First-principles data

[r2SCAN+U] CaFe3Ti4O12 in Im-3: cell volume per atom = 10.5 A^3/atom
[r²SCAN] Ta2TeS2 in P21/m: density ρ = 8.83 g cm⁻³, energy above the convex hull of competing phases = 45 meV atom⁻¹, cohesion energy = 5.72 eV/atom, density of states at the Fermi level = 0.38 per eV per atom
[r²SCAN] CrIn4 in Im-3m, (4 1 1) surface plane: work function = 3.99 eV
[r²SCAN] ScHfSi2 in P21/m, (2 1 0) surface plane: work function = 4.16 eV
[r²SCAN] BaAu5 in P6/mmm, (20-21) surface plane: work function = 3.53 eV
[HSE] AgIn3Sb2Te2 in P-4m2: calculated minimum direct band gap = 0.45 eV
[r2SCAN+rVV10] magnesium orthovanadate in Cmce: bulk modulus = 123 GPa
[the RPA on formation and cohesion (on r2SCAN's orbitals)] Ti3GeC2 MAX phase (remark: from hcp Ti): formation energy in the random phase approximation = -0.89 eV/atom
[PBEsol+DMFT at 600 K with a fixed double counting, paramagnetic] Ti5Ni3 in P4/mmm: DMFT-calculated electronic gap of the paramagnet = 0.0 eV, DMFT mass enhancement 1/Z = 1.26, γ_DMFT per f.u. = 25.4 mJ/(mol K²), largest DMFT instantaneous local moment m_inst along the spin quantisation axis = 1.66 Bohr magnetons, largest long-time local moment (z component, paramagnetic DMFT) = 0.21 Bohr magnetons
[r2SCAN+rVV10] Ba2OTe in P4/nmm: bulk modulus = 41 GPa
[r²SCAN] TaMo2 in I4/mmm: enthalpy of formation = -0.18 eV/atom
[r²SCAN] HfZr2Ni in Cmcm: G = 39 GPa, modulus of elasticity in tension = 104 GPa
[HSE] BaSbF5 in Pbcm: calculated minimum direct band gap = 6.22 eV
[r2SCAN+rVV10] MgCd2S3 in Imm2: calculated E_gap = 2.22 eV
[r²SCAN] MnFeGa in Pnma, (001) surface: work function = 4.18 eV
[r²SCAN] Sr2SnS5 in P21212, (0 1 0) surface plane (remark: perhaps lowered by a distortion): E_surf = 0.64 J/m2
[HSE] ZnAlPS in R3m: calculated minimum direct band gap = 3.12 eV
[PBEsol+DMFT at 600 K with a fixed double counting, paramagnetic] Hf6Co8Be15 in Fm-3m, double counting: fixed, bands: pbesol, kelvin: 600: DMFT-calculated electronic gap of the paramagnet = 0.0 eV, DMFT mass enhancement 1/Z = 1.18, γ_DMFT per f.u. = 76.4 mJ/(mol K²), long-lived local magnetic moment (DMFT) = 0.16 Bohr magnetons, DMFT instantaneous local magnetic moment = 1.352 Bohr magnetons
[r²SCAN] Cr4Al3 in I4/mmm: bulk modulus = 99 GPa
[r2SCAN+U+rVV10] K3CoI5 in Pnma: cell volume per atom = 39.6 A^3/atom
[HSE] Sb4Se3SI4 in Pm: calculated minimum direct band gap = 2.05 eV
[r²SCAN] Ni5In in P6/mmm: cell volume per atom = 12.6 A^3/atom
[r²SCAN] Ga2Ti5N3 in R-3m: enthalpy of formation = -1.44 eV/atom
[r2SCAN+rVV10] Li2BeI4 in I-4: net spin moment = 0.00 μB per atom
[r²SCAN] UZr3Tc4 in Pmmm: G = 67 GPa, modulus of elasticity in tension = 179 GPa
[r2SCAN+rVV10] rock-salt lanthanum antimonide: G = 34 GPa, modulus of elasticity in tension = 85 GPa
[r2SCAN+rVV10] RbCu2Br3 in Cmcm: cell volume per atom = 27.1 A^3/atom
[HSE] Bi2CoFeO6 in P4mm: enthalpy of formation = -1.31 eV/atom
[r2SCAN+rVV10] Cu4Te3S in Pmn21, (1 1 1) surface plane: E_surf = 0.50 J/m2
[r2SCAN+rVV10] RbSrF3 in R3c: cell volume per atom = 20.0 A^3/atom
[r2SCAN+rVV10] lithium nitrate in R-3c: cell volume per atom = 9.2 A^3/atom
[r²SCAN] BaNi12B6 in R-3m: G = 98.2 GPa, modulus of elasticity in tension = 248 GPa